According to DFT-HSE06, an O vacancy with added 2 F near the interface of HfO2/SiO2 on Si(001) (model 2) (0.0 Å inside the Si from interface 1, where its top (001) surface meets SiO2) (remark: one site in one model; a metastable level; this method missed its lab check) has a +2/+1 trap level above the silicon valence band edge of 0.45 eV.
According to HISS, interstitial O near the SiO2/Si(111) interface (0.6 Å into the Si from interface 1, bonded to 2 Si at charge 0, bonded to 2 Si at charge -2) (remark: one site in one model; one charge is only metastable; its rebonding leaves an atom further out short of a bond; its depth differs with its charge; the same calculation in HSE06 missed its lab check) has a -1/-2 trap level above the silicon valence band edge of 1.53 eV.